{"formula": "molybdenum (Mo)", "sg": "Im-3m", "case": "self-supporting film (orientation (100), thickness 1.1 nm), slab of 7 atomic layers, ordered H adlayer (10.1 atoms/nm²) on the top surface, 300 K, transport along [011]", "xc": "RPBE on rescaled r2SCAN geometries", "remark": "not checked against measurements", "ballistic conductance per unit width at E − EF = -0.2 eV [G₀/nm]": 11.6, "ballistic conductance per unit width at E − EF = -0.1 eV [G₀/nm]": 12.1, "ballistic conductance per unit width at E − EF = +0.1 eV [G₀/nm]": 11.9, "ballistic conductance per unit width at E − EF = +0.2 eV [G₀/nm]": 11.6}
{"formula": "HfCp(NMe2)3 adsorbed on hydroxylated monoclinic ZrO2(-111), with 4.5 bridging OH per nm²", "case": "coverage 0.75 per nm², reacted: HfC11H24N3 (with H from the surface, on O)", "xc": "HSE06-D3//r2SCAN+rVV10", "remark": "not checked against measurements; other products may be lower", "reactive adsorption energy from the gas (negative if exothermic) [eV]": -2.21}
{"formula": "adsorbate layer of NH on Si-terminated C54-type TiSi₂(111)", "case": "surface cell area 1.36 nm²", "xc": "r2SCAN+rVV10//rev-vdW-DF2", "remark": "not checked against measurements; the surface itself rearranges; lies above a mixture of thinner and denser layers in rev-vdW-DF2", "E_f per adsorbate at 8.8 nm⁻² (average, referenced to NH₃(g) and H₂(g)) [eV]": -0.47}
{"formula": "substitutional N at the O site in low-density amorphous InGaZnO₄ (ρ = 5.53 g/cm³)", "case": "on O site, pre-defect bond distances 1.98 Å to Zn and 2.15/2.40/2.40 Å to In", "xc": "HISS", "remark": "a learned potential made the glass; not checked against measurements, and a related check on crystals missed; one site in one model", "reaction energy for filling the oxygen vacancy with ½N₂ (charge state 0 → -1, Fermi level at the CBM, negative if favorable) [eV]": 1.23, "reaction energy for filling the oxygen vacancy with ½N₂ (charge state +2 → -1, Fermi level at the CBM, negative if favorable) [eV]": 0.63}
{"formula": "4-atom copper cluster adsorbed on the (2×1)-reconstructed Si(100) surface passivated by one OH and one H per dimer, with all OH aligned on one side of the row", "case": "prior to any reaction with the substrate", "xc": "r2SCAN+rVV10", "remark": "this method missed its lab check; an atom lies within the surface; may include a change of the surface itself; rests on an intact structure that is metastable against reacting with the surface; the flat form isn't level", "energy of the heaped or upright form less the flat-lying form [eV]": 0.09}
{"formula": "the gas-phase dissociation Ir(MeCp)(C2H4) → Ir(C2H4) + MeCp", "xc": "PBE0-D3(BJ)//ωB97X-D3(BJ)", "remark": "not checked against measurements", "0 K bond dissociation energy [eV]": 3.92}
{"formula": "atomic F adsorbed on fluorinated anatase TiO2(101), with 5.2 terminal F and 5.2 bridging F per nm²", "case": "coverage of 0.86 nm⁻²", "xc": "ωB97M-V//r2SCAN+rVV10", "remark": "not checked against measurements", "adsorption energy E_ads (negative = exothermic) [eV]": -0.38, "adsorption energy referenced to half a gas-phase F₂ molecule [eV]": 0.44}
{"formula": "2H-MoSe₂ (P63/mmc) substitutionally doped with vanadium to 5.0×10²⁰ cm⁻³ (3.12% of the molybdenum sites)", "case": "bulk layered material, ordered neutral dopants, lattice constants fixed at pristine r2SCAN+rVV10 values, SOC neglected", "xc": "LAK on r2SCAN+rVV10 geometries", "remark": "not checked against measurements; the sampled k-points may miss some valleys", "Fermi level position below the valence band maximum [eV]": 0.204, "depth of the Fermi level below the CBM [eV]": 1.227}
{"formula": "second intermediate in the aqueous cleavage of the Si-N bond of Si(NH2)2F-NHSiH3 (a cluster model of silicon nitride) by F⁻", "case": "4 further explicit waters, etchant at 1 mol/L, associative path; at this point: adduct", "xc": "B3LYP-D4/C-PCM", "distance between the central Si and the leaving N [angstrom]": 1.734, "Si–O bond distance (new bond) [angstrom]": 1.688, "entering group–reaction centre–leaving group bond angle [°]": 119}
{"formula": "4H-silicon carbide", "case": "silicon vacancy paired with a carbon vacancy (V_Si–V_C), at the h site of Si and the k site of C, spin moment 1 μB in charge state +1 and 2 μB in charge state 0", "xc": "DD-r2SCAN", "remark": "the spin is unsure; may be a broken-symmetry spin state; such values missed their lab check", "reorganization energy in charge state +1, from the optimized geometry of charge state 0 [eV]": 0.27, "electron–phonon coupling strength (Huang–Rhys factor) in charge state +1, from the geometry of charge state 0": 4.1, "effective vibrational energy ħΩ of the charge +1 state along the +1/0 configuration coordinate [meV]": 55, "reorganization energy in charge state 0, from the optimized geometry of charge state +1 [eV]": 0.27, "electron–phonon coupling strength (Huang–Rhys factor) in charge state 0, from the geometry of charge state +1": 4.1, "effective vibrational energy ħΩ of the charge 0 state along the +1/0 configuration coordinate [meV]": 54}
{"formula": "amorphous indium gallium oxide with an atomic In:Ga ratio of 1:2", "case": "In atom (bonded to 6 O; 3.96 Å from the defect) at interstitial H (charge -1; as H on metal; nearest metals Ga at 1.8 Å, In at 1.9 Å, In at 2.7 Å, Ga at 2.9 Å and Ga at 3.4 Å)", "xc": "r2SCAN", "remark": "such values missed their lab check, which had only other elements; a learned potential made the glass; usually not the lowest form at this charge; the sign means little, as η is near 1", "¹¹⁵In C_Q [MHz]": 190, "EFG tensor asymmetry": 0.98}
{"formula": "surface-hydroxylated alpha-Al₂O₃(0001) with bridged OH groups at an areal density of 15.3 nm⁻²", "case": "ordered monolayer of the aminosilane C8H21NSi (O-H* + R-SiMe2(NMe2) → O-SiMe2R* + HNMe2, R = butyl), coverage 2.56 molecules nm⁻², 2 per surface cell", "xc": "r2SCAN+rVV10 on rev-vdW-DF2 geometries", "remark": "this kind of calculation missed its lab check; such changes were mostly too negative", "ΔΦ (vacuum level shift, no band bending) [eV]": 0.37}
{"formula": "O vacancy complexed with added hydrogen near the interface of a HfO₂ film with its Si(001) substrate", "case": "0.3 Å into the amorphous HfO2 from interface 1, the upper (001) face of Si against HfO2", "xc": "HISS", "remark": "one site in one model; a metastable level in HSE06; the passivant doesn't stay bonded at the defect; the defect moves or rebonds away from this site; its depth differs with its charge; the same calculation in HSE06 missed its lab check", "Et − Ev (+2/+1), Si [eV]": 0.55}
{"formula": "monoclinic HfO₂, space group P21/c, doped with cadmium (3.12% of cation sites) and containing 1.56% compensating oxygen vacancies", "case": "zero stress, one Hf₃₁CdO₆₃ special quasirandom structure (SQS)", "xc": "LDA", "average low-frequency dielectric constant at constant strain": 17.3, "lowest principal clamped static permittivity ε^S": 14.3, "ε2^S (static, ε1^S ≤ ε2^S ≤ ε3^S, principal values)": 18.1, "highest principal static relative permittivity at constant strain": 19.5}
{"formula": "reaction Ru(Me-amd)(CO)* → Ru(CO)* + Me-amd* on Ru(10-15)", "case": "Me-amd: N,N'-dimethylacetamidinate", "xc": "harmonic transition-state theory on RPBE//rev-vdW-DF2", "log10 kf(200 °C) in s⁻¹": 6.9, "log10 kf(300 °C) in s⁻¹": 8.0, "log10 kf(400 °C) in s⁻¹": 8.8, "300 °C reverse rate constant per site at unit coverages, log10(k/s⁻¹)": 4.5}
{"formula": "CuAu-ordered Ga₀.₅Al₀.₅As", "sg": "P-4m2", "case": "substitutional sodium impurity at the aluminum site (Na_Al), alloy with ordered site occupancies", "xc": "DD-RSH-CAM", "remark": "may be too deep", "emission FWHM at room temperature for electron capture in charge state -1 [eV]": 0.27}
{"formula": "CdI2-type hafnium disulfide", "case": "substitutional ruthenium impurity at the hafnium site (Ru_Hf)", "xc": "r2SCAN+rVV10 with HSE06 band edges", "remark": "such peaks were too low in GaN", "photoluminescence peak energy for radiative recombination of a conduction-band electron with the defect in charge state 0 [eV]": 0.81}
{"formula": "•Ga≡N3 defect near the interface of Si₃N₄ on polar-face Al₀.₂₅Ga₀.₇₅N", "case": "in Al₀.₂₅Ga₀.₇₅N, 0.6 Å from the metal-polar Al₀.₂₅Ga₀.₇₅N(0001)/Si₃N₄ interface (no. 1)", "xc": "HSE06", "remark": "one site in one model; the defect moves or rebonds away from this site; this method failed its lab check on Si and SiC; includes rebonding", "ΔQ (+1/-1) [amu^½ Å]": 8.6}
{"formula": "cubic boron phosphide", "case": "substitutional beryllium impurity at the boron site (Be_B), 1×10²⁰ cm⁻³ of defects in the -1 charge state, neglecting phonon-carrier scattering", "xc": "r2SCAN + T-matrix and Boltzmann transport", "remark": "this method missed its lab check on dopants that give free carriers", "κL (300 K, boundary MFP 20 nm) [W/(m K)]": 30.8, "κL (300 K, boundary MFP 100 nm) [W/(m K)]": 83.0, "κL (300 K, boundary MFP 1000 nm) [W/(m K)]": 193}
{"formula": "fcc Al Σ99 [1-10](557) symmetric tilt grain boundary", "xc": "RPBE", "remark": "not checked against measurements", "W_sep [J m⁻²]": 1.24}
{"formula": "the gas-phase reaction [RhCl(cod)]2 → 2 RhCl(cod)", "case": "cod: 1,5-cyclooctadiene", "xc": "r2SCAN-D4//PBE0-D3(BJ)", "remark": "not checked against measurements", "Δ_dissH(298 K) [kJ mol⁻¹]": 229.1}
{"formula": "ZrCp(NMe2)3 adsorbed on chlorinated monoclinic HfO2(-111), with 2.3 terminal Cl and 6.9 bridging Cl per nm²", "case": "molecular adsorption, coverage 0.76 nm⁻²", "xc": "r2SCAN+rVV10", "minimum non-bonding separation of adsorbate H from surface Hf [angstrom]": 3.38, "largest Zr-C bond length change, adsorbed minus free molecule [angstrom]": -0.073, "largest Zr-N bond length change, adsorbed minus free molecule [angstrom]": 0.027, "largest C-H bond length change, adsorbed minus free molecule [angstrom]": -0.014}
{"formula": "bare (110) face of tungsten", "case": "reaction [CH3S]* + MoCl5 → Cl* + [CH3S]MoCl4* at a full inhibitor layer of methanethiol (bound by MeSH → CH3S* + ½ H2; 8.1 per nm²), at a gas pressure of 10 Pa, in a 1.48 nm² simulation cell", "xc": "transition-state theory on optB88-vdW//r2SCAN+rVV10", "remark": "not checked against measurements; a lower path may exist; each molecule is taken to wait as the bound ion; from a constrained structure, not a true saddle; the adsorbed precursor is ionized, so this holds only at about one per cell; with estimated vibrations", "Arrhenius Ea of the reaction from the adsorbed state at 400 °C [eV]": 3.03, "log10(k/s⁻¹) from the adsorbed state at 400 °C": -11.3}
{"formula": "elementary step CH₂C(CH₂)NH* + * → CH₂C(CH₂)N* + H* on CoSi₂(111) with Si termination", "xc": "RPBE//rev-vdW-DF2", "remark": "not checked against measurements", "reaction energy with each species adsorbed separately [eV]": 0.14}
{"formula": "(10-14) NiCl₂", "case": "reaction Ni* + NH3(g) → Ni(NH3)* at a top Ni atom (originally bonded to 5 Cl), 1.44 nm² surface cell", "xc": "ωB97M-V//r2SCAN+rVV10", "remark": "not checked against measurements", "ΔE_uptake of the ligand [eV]": -1.24}
{"formula": "two-atom system of uncharged O and Ag in free space", "case": "lowest electronic state identified", "xc": "scalar-relativistic r2SCAN", "E(next) − E(lowest) for the electron configurations found at R = 0.25 Å [eV]": 0.07, "E(next) − E(lowest) for the electron configurations found at R = 0.3 Å [eV]": 0.85, "E(next) − E(lowest) for the electron configurations found at R = 0.35 Å [eV]": 0.98, "E(next) − E(lowest) for the electron configurations found at R = 0.4 Å [eV]": 0.57, "E(next) − E(lowest) for the electron configurations found at R = 0.45 Å [eV]": 0.64, "E(next) − E(lowest) for the electron configurations found at R = 0.9 Å [eV]": 0.86}
{"formula": "loss of one H atom from adsorbed CHNH₂ to the surface, forming CNH₂* and H*, on Si-terminated WSi₂(112) in the tetragonal phase", "xc": "rev-vdW-DF2", "remark": "not checked against measurements; the surface itself rearranges", "reaction energy with each species adsorbed separately [eV]": -0.10}
{"formula": "H₃PO₄-assisted hydrolysis of the Si–N bond in the silicon nitride cluster model Si(NH₂)₃-NHSi(NH₂)₃ in aqueous solution", "case": "microsolvated by 3 extra waters, 1 mol/L etchant, associative route", "xc": "LC-ωPBE-D3(BJ)/SMD//B3LYP-D4", "remark": "this method missed its lab check", "ΔG_TS4 relative to the sum of the isolated reactants (Si-N scission, T = 25 °C) [kJ mol⁻¹]": -46.4, "product-complex free energy at 25 °C, referenced to the free reactants [kJ mol⁻¹]": -123.8}
{"formula": "Be and Ti co-doped wurtzite AlN (25% and 25% of cation sites, respectively)", "case": "zero stress, one Al₂₄Be₁₂Ti₁₂N₄₈ special quasirandom structure (SQS)", "xc": "r2SCAN+rVV10", "average Z*_Born(Al) for directions perpendicular to c [e]": 2.71, "mean BEC of Al along c [e]": 2.90, "average Z*_Born(Be) for directions perpendicular to c [e]": 1.91, "mean BEC of Be along c [e]": 1.92, "average Z*_Born(Ti) for directions perpendicular to c [e]": 3.55, "mean BEC of Ti along c [e]": 4.14}
{"formula": "perovskite SrTiO3 with 3 Ba for Sr in 4 formula units", "case": "lowest arrangement found, (001) film clamped to the lattice of SrVO3, space group P4mm, pseudocubic axes a ≤ b", "xc": "LDA", "remark": "the same calculation in r2SCAN+rVV10 missed its lab check; functionals give different forms of the perovskite cell; for one orientation of the dopants; the cell is polar, so this may be a frozen ferroelectric's response; r2SCAN+rVV10 missed a lab check of how strain shifts anatase's soft mode; omits the quantum motion that keeps real SrTiO3 non-polar", "frequency of the soft mode polarized along a [cm-1]": 186, "frequency of the soft mode polarized along b [cm-1]": 186, "polar soft-mode frequency ωSM along c [cm-1]": 173, "fractional soft-mode contribution to ε_ion along a": 0.15, "soft-mode fraction of the ionic dielectric tensor component ε_ion,bb": 0.15, "fraction of the c-axis ionic permittivity due to the soft mode": 0.48}
{"formula": "amorphous Si3N4 with 4.3 NH2 and 4.3 NH per nm²", "case": "reaction C6H5S* + H2 → PhSH + H* at a full inhibitor layer of benzenethiol (bound by PhSH + NH2* → C6H5S* + NH3; 3.4 per nm²), 1.16 nm² cell, gas at 10 Pa", "xc": "transition-state theory on r2SCAN+rVV10", "remark": "this method missed its lab check on layers' densities and losses; its edge-sharing tetrahedra may be unusually reactive; one patch of a glass that a learned potential made; the loss may only thin the layer; the slab has a lower form", "log10 of the net turnover frequency in s⁻¹ at 150 °C, neglecting competing reactions": -22.9, "log10 of the net turnover frequency in s⁻¹ at 250 °C, neglecting competing reactions": -18.0, "log10 of the net turnover frequency in s⁻¹ at 350 °C, neglecting competing reactions": -14.7, "log10 of the net turnover frequency in s⁻¹ at 450 °C, neglecting competing reactions": -12.2}
{"formula": "rock-salt magnesium oxide", "case": "magnesium vacancy (V_Mg), most favourable atomic arrangement for each defect charge", "xc": "DD-r2SCAN", "remark": "not checked against measurements", "(0/−1) thermodynamic transition level above the valence band edge [eV]": 1.89, "shift per unit pressure of the (0/-1) defect level measured from the valence band edge, ET − EV [meV/GPa]": 2, "rate of change with pressure of EC − ET for the (0/-1) level [meV/GPa]": 62}